DFT results

Li3NiCo4O8 (space group R-3m) by DFT (r2SCAN) (remark: the magnetic order is undecided) → total magnetic moment per atom 0.00 μB per atom
radium iron oxide Ra3FeO5 (space group I4/mcm) by DFT (r2SCAN) → volume 18.7 Å^3/atom
LaBiSe3 (space group R3m) by DFT (PBE) → crystallographic density D_x 5.80 g/cm3, energy relative to competing phases 82 meV atom⁻¹, crystal binding energy relative to isolated atoms 4.06 eV per atom
Bi2AuO2I3 (space group Cmme) by r2SCAN+rVV10 → crystallographic density D_x 8.17 g/cm3, energy relative to competing phases 10 meV atom⁻¹, crystal binding energy relative to isolated atoms 3.19 eV per atom
lithium copper protactinium oxide LiCuPaO4 (space group Imma) by DFT (r2SCAN) → formation enthalpy -2.51 eV per atom
titanium vanadium bromide TiVBr6 (space group P42/m) by r2SCAN+U+rVV10 → total magnetic moment per atom 0.00 μB per atom
TlBaBO3 (space group P-3m1) by DFT (r2SCAN) → volume 17.0 Å^3/atom
calcium copper oxide CaCu3O4 (space group Cmmm) by r2SCAN+rVV10 → formation enthalpy -1.37 eV per atom
potassium cadmium arsenide KCdAs (space group P63/mmc) by hybrid DFT (HSE06) → calculated E_gap 0.48 eV
Be3Ga2B2S9 (space group P1), interstitial Li by DFT (r2SCAN) → interstitial lithium binding energy 0.56 eV, single-Li insertion potential 0.56 V, relaxation volume of one Li interstitial 15.0 Å3, M_tot(host cell + one Li atom) − M_tot(host cell) 1 μ_B
rubidium lithium indium fluoride Rb2LiInF6 (space group Fm-3m) by hybrid DFT (HSE06) → calculated smallest direct band-gap energy E_g,dir 7.79 eV, crystallographic density D_x 4.46 g/cm3, energy relative to competing phases -1 meV atom⁻¹
Lu6O7S2 (space group R-3) by DFT (r2SCAN) → volume 14.6 Å^3/atom